First-principles data

At the GGA-PBEsol level, CaAgGa2Ge [I4mm] shows an E_form of -0.38 eV/atom.
At the rMS-RPBEl level, Fe2GaB2 [Cmmm] shows an E_form of -0.24 eV/atom.